Q: What does r2SCAN on r2SCAN+rVV10 geometries give for a Cl atom (bonded to Ta, and to Hf of the surface) of intact adsorbed TaCl5 on fluorinated (-111) surface of monoclinic HfO2 with 18.3 F atoms per nm² (adsorbate coverage of 0.76 per nm²) (remark: the surface is metastable, as it has a lower form; partly dissociated, with a bond stretched by over 18%; a bond of the surface opens)?
A: The net Bader charge of the chlorine atom in the ground state is -0.60 e, the Bader atomic charge q(Cl) in the core-hole final state, hole charge counted is 0.07 e and the number of electrons gained by the adsorbate on core-hole formation from Bader analysis, which overestimates the charge transfer is 0.21.

Task: estimate the r2SCAN on r2SCAN+rVV10 geometries result for a Cl atom (bonded to 2 Ga of the surface) of reacted TaCl5 (split into Cl4Ta (on Ga and O) and Cl (on Ga)) on bare β-Ga2O3(010) (coverage 0.73 per nm²) (remark: the surface is metastable, as it has a lower form; other products may be lower).
Answer: net Bader charge of the chlorine atom in the ground state -0.55 e, Bader atomic charge q(Cl) in the core-hole final state, hole charge counted 0.10 e and number of electrons gained by the adsorbate on core-hole formation from Bader analysis, which overestimates the charge transfer 0.27

Task: estimate the r2SCAN on r2SCAN+rVV10 geometries result for a Cl atom (bonded to 3 W of the surface; one of 3 alike) of the adsorbed product of the step TiCl2* → TiCl* + Cl* (earlier: TiCl4 dissociates at its bond to Cl, then the fragment gives Cl to the face) on bare W(110) surface (adsorbate coverage of 0.88 per nm²) (remark: the product may have lower forms).
Answer: net Bader charge of the chlorine atom in the ground state -0.65 e, Bader atomic charge q(Cl) in the core-hole final state, hole charge counted -0.13 e, number of electrons gained by the adsorbate on core-hole formation from Bader analysis, which overestimates the charge transfer 0.55 and range of initial-state Cl 2p3/2 core-level shifts among like atoms (max − min) 0.10 eV

Task: estimate the r2SCAN on r2SCAN+rVV10 geometries result for a Cl atom (bonded to Zr, and to Ti of the surface; one of 3 alike) of intact adsorbed ZrCl4 on TiO2(101) (anatase, clean surface) (adsorbate coverage of 0.86 per nm²).
Answer: net Bader charge of the chlorine atom in the ground state -0.61 e, Bader atomic charge q(Cl) in the core-hole final state, hole charge counted 0.05 e, number of electrons gained by the adsorbate on core-hole formation from Bader analysis, which overestimates the charge transfer 0.26 and range of initial-state Cl 2p3/2 core-level shifts among like atoms (max − min) 0.11 eV

Q: What does r2SCAN on r2SCAN+rVV10 geometries give for a Cl atom (in ClH2Si; bonded to Si; accepting 2 H bonds from O) of reacted SiH2Cl2 (split into ClH2Si (on O) and Cl (with no bond to the surface)) on AlN(0001) with OH (θ = 3/4) and H2O (θ = 1/4) coadsorbed on separate top-layer Al atoms (adsorbate coverage of 1.00 per nm²) (remark: the slab has an unscreened polarization field; the surface is metastable, as it has a lower form; other products may be lower)?
A: The net Bader charge of the chlorine atom in the ground state is -0.76 e, the Bader atomic charge q(Cl) in the core-hole final state, hole charge counted is 0.01 e and the number of electrons gained by the adsorbate on core-hole formation from Bader analysis, which overestimates the charge transfer is 0.14.

Task: estimate the r2SCAN on r2SCAN+rVV10 geometries result for a Cl atom (bonded to Mo, and to Ti of the surface; one of 3 alike) of intact adsorbed MoOCl4 on bare, unpassivated (100) TiN (adsorbate coverage of 0.86 per nm²) (remark: partly dissociated, with a bond stretched by over 18%; may be in another magnetic state).
Answer: net Bader charge of the chlorine atom in the ground state -0.61 e and range of initial-state Cl 2p3/2 core-level shifts among like atoms (max − min) 0.19 eV

Task: estimate the r2SCAN result for Al on Zr's site next to Cl on O's site in monoclinic ZrO2 (space group P21/c) (charge 0, on the O site with 3 Zr at 2.05 to 2.16 Å, atom: Cl with 1 Al at 2.30 Å, 2 Zr at 2.50 to 2.53 Å and 7 O at 2.71 to 2.96 Å, part of the defect).
Answer: net Bader charge on Cl in the ground state -0.74 e

Q: What does r2SCAN on r2SCAN+rVV10 geometries give for a Cl atom (bonded to Si) of intact adsorbed Si2Cl6 on clean c-TaN(100) with a distorted structure (adsorbate coverage of 0.65 per nm²) (remark: the thin slab distorts; the surface is metastable, as it has a lower form; partly dissociated, with a bond stretched by over 18%)?
A: The net Bader charge of the chlorine atom in the ground state is -0.73 e.

Q: What does r2SCAN on r2SCAN+rVV10 geometries give for a Cl atom (in Cl3Si; bonded to Si; one of 3 alike) of reacted SiCl4 (split into Cl3Si (on O) and Cl (on La)) on hydroxylated (0001) surface of hexagonal La2O3 with 10.0 OH groups per nm² (adsorbate coverage of 0.83 per nm²) (remark: one of several forms of this termination; the surface is metastable, as it has a lower form; other products may be lower; a little less sure, as it converged slowly)?
A: The Bader atomic charge q(Cl) in the core-hole final state, hole charge counted is 0.02 e and the number of electrons gained by the adsorbate on core-hole formation from Bader analysis, which overestimates the charge transfer is 0.14.

Task: estimate the r2SCAN on r2SCAN+rVV10 geometries result for a Cl atom (in BCl2; bonded to B, and to Si of the surface) of reacted BCl3 (split into BCl2 (on C and Si) and Cl (on Si)) on clean 4H-SiC (11-20) (adsorbate coverage of 0.93 per nm²) (remark: other products may be lower).
Answer: net Bader charge of the chlorine atom in the ground state -0.72 e, Bader atomic charge q(Cl) in the core-hole final state, hole charge counted -0.05 e and number of electrons gained by the adsorbate on core-hole formation from Bader analysis, which overestimates the charge transfer 0.32

Task: estimate the r2SCAN on r2SCAN+rVV10 geometries result for a Cl atom (in Cl3Zr; bonded to Zr; one of 3 alike) of reacted ZrCl4 (split into Cl3Zr (on Si) and Cl (on Si)) on bare Si(111), with adatoms and rest atoms (2×2) (coverage 0.65 per nm²) (remark: the real surface's full reconstruction is left out; other products may be lower).
Answer: net Bader charge of the chlorine atom in the ground state -0.60 e, Bader atomic charge q(Cl) in the core-hole final state, hole charge counted 0.07 e, number of electrons gained by the adsorbate on core-hole formation from Bader analysis, which overestimates the charge transfer 0.39 and range of initial-state Cl 2p3/2 core-level shifts among like atoms (max − min) 0.18 eV

Task: estimate the r2SCAN on r2SCAN+rVV10 geometries result for a Cl atom (in Cl5Si2; bonded to Si; one of 5 alike) of the adsorbed product of the step O-H* + Si2Cl6 → O-Si(SiCl3)Cl2* + HCl (SiCl3 = trichlorosilyl) on GaAs(110), with one OH on each top Ga and one H on each top As (coverage 0.74 per nm²) (remark: the surface is metastable, as it has a lower form; the product may have lower forms).
Answer: net Bader charge of the chlorine atom in the ground state -0.73 e, Bader atomic charge q(Cl) in the core-hole final state, hole charge counted 0.03 e, number of electrons gained by the adsorbate on core-hole formation from Bader analysis, which overestimates the charge transfer 0.11 and range of initial-state Cl 2p3/2 core-level shifts among like atoms (max − min) 0.30 eV

Q: What does r2SCAN give for an added chlorine atom in amorphous TiSi (single supercell, highest TS on the easiest percolation path, d(Ti) = 2.18, 2.24, 2.35 Å) (remark: a learned potential made the glass)?
A: The partial charge on chlorine from Bader analysis is -0.89 e, the rough estimate of the partial volume of chlorine is 29.2 Å^3 and the maximum host-atom displacement (Si atom) is 1.47 angstrom.

Q: What does r2SCAN give for an interstitial Cl atom in Ni3Si (space group Pm-3m) (another low-energy configuration, Cl with 6 Ni and 2 Si neighbors and 1.24 Å from the closest Ni site of the perfect crystal, host Ni pushed off-site)?
A: The q_Bader(Cl) is -0.72 e and the Cl Bader volume is 12.6 Å^3.

Task: estimate the r2SCAN on r2SCAN+rVV10 geometries result for a Cl atom (bonded to W) of intact adsorbed WCl5 on bare Cu(111) surface (adsorbate coverage of 1.14 per nm²) (remark: may be in another magnetic state; a charge-transfer final state, so the main line may lie higher).
Answer: Bader atomic charge q(Cl) in the core-hole final state, hole charge counted 0.02 e and number of electrons gained by the adsorbate on core-hole formation from Bader analysis, which overestimates the charge transfer 0.99